Calculated properties

Compound  Space group  Functional  N(EF) with SOC [per eV per atom]
monoclinic Sn2NiCo  P2/m  r2SCAN  0.45
cubic SnAgSr2  Fm-3m  r2SCAN  0.61